Simulation summary

amorphous SiO₂ after drying, with 1.4 free OH/nm² and exposed, strained Si centers, C atom (in C2F3O2; bonded to 2 O and C) of reacted CF3COOH (split into C2F3O2 (on Si) and H (on O)), surface coverage 0.69 nm⁻² / HSE06 ΔSCF on r²SCAN+rVV10 geometries (remark: its lab check passed, but had no case like this; one small patch, and a learned potential made the glass; the surface is metastable, as it has a lower form; other products may be lower; less sure, as electrons probably drifted into a level that the hole pulls down) / C 1s binding energy (referenced to the vacuum level of the adsorbate-free surface, calibrated to one measured line): 296.03 eV